[DFT (LDA)] HfSnGe4Si2O16 [Cm] (remark: doubtful: it includes the strain energy of another functional's geometry): enthalpy of mixing ΔH_mix from the Pm end members SnGe2SiO8 and HfGe2SiO8 = 5.564 meV/atom